Computed values

[BaF(H2O)7]⁺ in aqueous solution, distorted dodecahedral, singlet
functional: ωB97M-V/SMD//B3LYP-D4 with no outer waters
IAO-derived charge on the barium atom: 1.85 e
fluorine ligand partial charge from intrinsic atomic orbital analysis: -0.87 e
mean net charge per inner-sphere water molecule in the intrinsic atomic orbital basis: 0.00 e
net atomic charge of the most positive H from IAO population analysis: 0.423 e